Cs2Sr2BiSb (P4mm) / r2SCAN+rVV10 / rms displacement at 298 K (Cs, c) 0.166 Å / rms displacement at 298 K (Cs, perpendicular to c) 0.228 Å / rms displacement at 298 K (Sr, c) 0.159 Å / rms displacement at 298 K (Sr, perpendicular to c) 0.126 Å / rms displacement at 298 K (Bi, c) 0.142 Å / rms displacement at 298 K (Bi, perpendicular to c) 0.140 Å